[r2SCAN meta-GGA] a-InGaZnO₄ at a low density of 5.24 g/cm³, O atom (bonded to 2 Ga and 1 Zn; 2.84 Å from the defect) at interstitial H (charge -1; as H on metal; nearest metals Zn at 1.6 Å, In at 2.0 Å, Ga at 2.9 Å, Ga at 3.1 Å and In at 3.3 Å) (remark: such values missed their lab check; a learned potential made the glass; usually not the lowest form at this charge): ¹⁷O quadrupolar coupling constant C_Q = 4.60 MHz, electric-field-gradient (EFG) asymmetry η = 0.59
[r2SCAN meta-GGA] a-Ga₂O₃, O atom (bonded to 3 Ga; 3.82 Å from the defect) at interstitial H (charge +1; as a hydroxyl; nearest metals Ga at 2.5 Å, Ga at 2.6 Å, Ga at 2.9 Å, Ga at 3.0 Å and Ga at 3.3 Å) (remark: such values missed their lab check; a learned potential made the glass): ¹⁷O quadrupolar coupling constant C_Q = 5.55 MHz, electric-field-gradient (EFG) asymmetry η = 0.49
[LAK on r2SCAN geometries] amorphous indium gallium zinc oxide with an atomic ratio of In:Ga:Zn = 10:1:1, O atom (bonded to 3 In; 3.67 Å from the defect) at interstitial H (charge +1; as a hydroxyl; nearest metals Zn at 2.2 Å, In at 2.6 Å, In at 2.7 Å, In at 2.8 Å and In at 2.9 Å) (remark: such values missed their lab check; a learned potential made the glass): ¹⁷O quadrupolar coupling constant C_Q = -3.06 MHz
[LAK on r2SCAN geometries] amorphous indium gallium zinc oxide with an atomic ratio of In:Ga:Zn = 1:3:2, O atom (bonded to 3 Ga; 3.60 Å from the defect) at interstitial H (charge +1; as a hydroxyl; nearest metals Zn at 2.5 Å, In at 2.5 Å, Ga at 2.5 Å, Zn at 2.6 Å and In at 2.7 Å) (remark: such values missed their lab check; a learned potential made the glass): ¹⁷O quadrupolar coupling constant C_Q = 4.50 MHz
[LAK on r2SCAN geometries] amorphous indium gallium zinc oxide with an atomic ratio of In:Ga:Zn = 1:2:1, O atom (bonded to 2 Ga and 1 Zn; to 3 Ga without the defect; 2.78 Å from the defect) at an O vacancy (charge +2; the missing O was bonded to 2 Ga and 1 Zn; nearest metals Zn at 2.1 Å, Ga at 2.7 Å, Ga at 2.9 Å, Ga at 3.3 Å and Ga at 3.3 Å) (remark: such values missed their lab check; a learned potential made the glass; includes a lasting rearrangement of the glass): ¹⁷O quadrupolar coupling constant C_Q = 3.76 MHz
[r2SCAN meta-GGA] amorphous In-Ga-Zn oxide (In:Ga:Zn = 2:2:1), O atom (bonded to 2 In, 1 Ga and 1 Zn; 3.09 Å from the defect) at interstitial H (charge +1; as a hydroxyl; nearest metals In at 2.3 Å, In at 2.6 Å, In at 2.7 Å, In at 2.7 Å and Ga at 3.0 Å) (remark: such values missed their lab check; a learned potential made the glass; includes a lasting rearrangement of the glass): ¹⁷O quadrupolar coupling constant C_Q = 1.49 MHz, electric-field-gradient (EFG) asymmetry η = 0.56
[r2SCAN with semicore states] amorphous indium gallium zinc oxide with an atomic ratio of In:Ga:Zn = 5:1:6, O atom (bonded to 1 In and 3 Zn at 1.96 to 2.15 Å), defect-free quenched configuration #4 (remark: such values missed their lab check; a learned potential made the glass): ¹⁷O quadrupolar coupling constant C_Q = -2.47 MHz